## Sr2SnS4 (space group Ama2)
r2SCAN meta-GGA results
orientationally averaged static dielectric constant ε(0): 10.8
average polar phonon energy: 28 meV
average phonon energy: 22 meV